Task: estimate the RPBE on rescaled r2SCAN geometries result for Br migration by the interstitial mechanism in TaN (space group P-62m) (at rest Br takes a site of N and pushes that atom out) (remark: not checked against measurements; the small cell strains the interstitial, raising its energy; the small cell strains the saddle, raising its energy; a lower path may have been missed).
Answer: [001] migration barrier ΔE_mig without zero-point vibrational energy (ZPVE) 3.33 eV and ZPE-corrected migration barrier in the [001] direction (ZPE from r2SCAN) 3.32 eV